DFT results

With PBEsol on HSE06 geometries, we obtain for Br on O's site in monoclinic HfO2 (space group P21/c) (charge 0, spin 1/2, on the O site with 3 Hf at a mean 2.08 Å, about C1 symmetry, nucleus: O with 4 Hf at 2.08 to 2.29 Å, 2.08 Å from the atom with the most spin) an isotropic hyperfine interaction with the oxygen-17 nucleus of 1.91 MHz, a ¹⁷O dipolar hyperfine coupling T (A∥ = a_iso + 2T) of -6.14 MHz, a ¹⁷O quadrupole coupling constant of -0.42 MHz and a net spin within the atom's Voronoi cell of 0.073 electrons. Calculations on Ta(NH2)Cp(CO)2 adsorbed on N-terminated ε-TaN(10-11) with rev-vdW-DF2 yield a d(Ta_ads–N_surf), shortest of 2.07 Å, a shortest bond from adsorbate Ta to surface Ta of 3.04 Å, a d(C_ads–Ta_surf), shortest of 2.08 Å, a d(O_ads–Ta_surf), shortest of 2.14 Å, a d(N_ads–Ta_surf), shortest of 2.29 Å and a longest Ta-C bond length in the adsorbate of 2.79 Å. With optB88-vdW//rev-vdW-DF2, we obtain for the reaction H2* → 2 H* on Al/Rh-terminated RhAl(110) precovered with 6.9 Cl per nm² (1.01 nm² cell) (remark: the same calculation in rev-vdW-DF2 missed its lab check on clean surfaces' barriers) an activation energy from the adsorbed reactant of 0.10 eV, a reverse barrier referenced to the products adsorbed separately of 0.33 eV and a ΔE_TS relative to the clean surface (gas-phase reference for both) of 0.21 eV. With RPBE on rescaled rev-vdW-DF2 geometries, we obtain for outward diffusion of Si at the Rh(111) surface (1.8 Si atoms/nm², from its most stable site 2.15 to 4.3 Å deep to that on the surface) (remark: not checked against measurements; metastable, as a structure with a displaced host atom lies lower; the saddle leads to a state with a displaced host atom; not the effective barrier, as the route passes a lower minimum that would trap the atom) an energy of the saddle point relative to the starting site, without zero-point energy of 0.19 eV. Calculations on a vanadium substitutional on Zn in IGZO (space group R3m, no. 160) (ordered structure, charge state +1, 2 unpaired electrons, phonon-carrier scattering neglected, defect concentration 1×10²⁰ cm⁻³, directionally averaged) with r2SCAN + T-matrix and Boltzmann transport (remark: this method missed its lab check on dopants that give free carriers; the defect's scattering is probably a little low; leaves out scattering by the defect's spin or reorientation; the real, disordered material conducts heat much less well) yield a lattice contribution to the thermal conductivity at 200 K of 39.0 W m⁻¹ K⁻¹, a lattice contribution to the thermal conductivity at 400 K of 16.2 W m⁻¹ K⁻¹ and a lattice contribution to the thermal conductivity at 600 K of 10.1 W m⁻¹ K⁻¹. With rev-vdW-DF2, we obtain for the elementary step H2* → 2 H* on the Si-terminated (111) surface of CoSi2 bearing 9.9 preadsorbed Cl per nm² (periodic surface cell of 1.12 square nanometres) (remark: the layer has a lower arrangement that the search missed; the barrier may be too high, as the path starts above the reactants' lowest state; the surface itself rearranges; counts from the reactant's rearranged layer; the top may be too high, as its layer is in a higher form than the reactant's; may include a further rebuilding of the surface; DFT didn't follow the whole path) a r‡(H–H), breaking bond of 0.76 Å, a modulus of the imaginary harmonic frequency of the transition structure on a rigid slab of 254 cm^-1, a q_Bader(ads) at the TS of 0.00 e and a zero-point energy correction to the forward activation energy of 0.03 eV. Calculations on an O atom (neighbours In at 2.07 Å (which has 5 O), In at 2.16 Å (5 O), In at 2.19 Å (6 O)) in amorphous In-Zn oxide (In:Zn = 1:2) (defect-free, quenched sample 6, 1 eV broadening, energy scale calibrated to ZnO's measured peak) with LAK with a full core hole on r2SCAN geometries (remark: such values missed their lab check; a learned potential made the glass) yield a rising-edge energy at 0.25 Mb in the O K-edge absorption spectrum of 530.92 eV, an E_centroid (O K-edge XAS, 528–548 eV) of 538.32 eV, an O K-edge XAS peak position (1st of 2 peaks) of 532.4 eV and a position of the 2nd of 2 oxygen K-edge absorption peaks of 538.6 eV. With r2SCAN+rVV10 on rescaled r2SCAN geometries, we obtain for diffusion of interstitial C in hafnium diboride (space group P6/mmm, no. 191) (remark: not checked against measurements) an activation energy for migration in the (001) plane neglecting zero-point energy of 1.33 eV and an energy barrier to diffusion parallel to the (001) plane with zero-point vibrational energy from r2SCAN of 1.27 eV. Calculations on the recoil ejection of SiBr3(SiH) from the surface of initially clean Si(100)-p(2×2) (asymmetric dimers) with 6.8 HBr/nm² added (recoil: 7.341 eV to whole SiBr3(SiH), direction: outward normal, Si-Si bonds to surface: 2, depth of group's Si below highest atom: 3.10 Å, cell: 1.18 nm², temperature: 0 K, one trajectory) with r2SCAN molecular dynamics yield a m(SiBr3(SiH)) within the atomic spheres at t = 24.99 fs of 0.00 μ_B, a m(SiBr3(SiH)) within the atomic spheres at t = 49.19 fs of 0.00 μ_B, a m(SiBr3(SiH)) within the atomic spheres at t = 79.99 fs of 0.00 μ_B, a m(SiBr3(SiH)) within the atomic spheres at t = 115.19 fs of 0.00 μ_B, a m(SiBr3(SiH)) within the atomic spheres at t = 172.39 fs of 0.00 μ_B and a m(SiBr3(SiH)) within the atomic spheres at t = 293.39 fs of 0.00 μ_B. Calculations on the second intermediate in the aqueous cleavage of the Ti-O bond of Ti(OSiH3)2(OH)-OSiH3 (a cluster model of a silicate of Ti) by HF (3 further explicit waters, etchant at 1 mol/L, a path on which the metal first binds the new group; at this point: with the bond whole and a new group other than water on the metal) with B3LYP-D4/C-PCM yield an internuclear distance of the scissile Ti–O bond to the leaving group of 2.224 Å, a d(Ti–F) of the new bond of 1.886 Å and an angle between the newly formed bond and the leaving-group bond of 80 degrees. With HSE06 (relaxed in HSE06), we obtain for a-Ga-Zn-O (Ga:Zn = 1:2) containing an O_i defect (site-averaged) (remark: a learned potential made the glass; not checked against measurements, and a related check on crystals missed) a U_eff of -0.67 eV. With PBEsol ΔSCF on r2SCAN+rVV10 geometries, we obtain for a Ru atom (in C8H10O2Ru; bonded to 6 C, and to 2 W of the surface) of the adsorbed product of the step Ru(dmbd)(CO)3 → Ru(dmbd)(CO)2* + CO* (dmbd = 2,3-dimethylbutadiene) on bare (110)-oriented tungsten surface (adsorbed at an areal density of 0.88/nm²) (remark: its lab check passed, but had no case like this; its calibration, in a metal, may not carry over; the product may have lower forms; less sure for a transition metal in a compound) an E_B(Ru 3d5/2) (E_F = 0, calibrated to one experimental line) of 280.23 eV. With transition-state theory with Eckart tunneling on PW6B95-D3(BJ)//ωB97X-D3(BJ), we obtain for the gas-phase protolysis Nb(CH3)3Cl2 + N2H4 → Nb(NH2NH)(CH3)3Cl + HCl (remark: the same calculation in ωB97M-V missed its lab check on rates; a lower saddle may exist; a far lower saddle may exist; another path may be far faster) a log10 of the high-pressure-limit rate constant (cm³ molecule⁻¹ s⁻¹) at 100 °C of -20.1, a log10 of the high-pressure-limit rate constant (cm³ molecule⁻¹ s⁻¹) at 200 °C of -19.0, a log10 of the high-pressure-limit rate constant (cm³ molecule⁻¹ s⁻¹) at 300 °C of -18.1 and a log10 of the high-pressure-limit rate constant (cm³ molecule⁻¹ s⁻¹) at 400 °C of -17.5. Calculations on the reaction Te (adatom) + Sb (top layer) → Te (top layer) + Sb (adatom) (an adatom's exchange into the top layer) on clean GaSb(110) (1.58 nm² cell) with RPBE//r2SCAN+rVV10 (remark: not checked against measurements) yield a reaction energy (ΔE_rxn) of -0.37 eV. Calculations on Er-doped anatase TiO2 with 1 Er on the Ti sublattice and 1 H at interstitial sites per 16 f.u. (minimum-energy configuration among those examined, at zero applied stress) with PBEsol (remark: the same calculation in r2SCAN+rVV10 missed its lab check; the rutile cell can't hold a distortion that may lower it; these methods wrongly put other TiO2 phases below rutile) yield an energy relative to rutile of -50.4 meV per formula unit. With rev-vdW-DF2, we obtain for the dissociation of Ru(CO)5* into Ru(CO)4* and CO* on the Ru(0001) surface precovered with CO at 3.8 nm⁻² (periodic surface cell of 1.59 square nanometres) (remark: the saddle is mainly another motion than the bond's breaking) a length of the breaking Ru-O bond in the transition state of 2.41 Å, a modulus of the imaginary harmonic frequency of the transition structure on a rigid slab of 56 cm^-1, a q_Bader(ads) at the TS of -1.19 e and a zero-point energy correction to the forward activation energy of -0.02 eV.